Computed values

When a Ga atom (bonded to 5 O at 1.82 to 2.09 Å) in amorphous InGaZnO4 (cooled at 270 K/ps) (defect-free, quenched sample 2) is calculated with r2SCAN with semicore states (remark: such values missed their lab check; a learned potential made the glass), the quadrupole coupling C_Q of ⁷¹Ga is -11.9 MHz.
We ran LAK on r2SCAN geometries on a Ga atom (bonded to 5 O; to 4 O without the defect; 2.91 Å from the defect) at interstitial H (charge -1; as H on metal; nearest metals Ga at 1.5 Å, Ga at 1.9 Å, Ga at 2.9 Å, Ga at 3.2 Å and Ga at 3.3 Å) in glassy Ga2O3 (remark: such values missed their lab check; a learned potential made the glass; usually not the lowest form at this charge) and found that its quadrupole coupling C_Q of ⁷¹Ga is 11.5 MHz.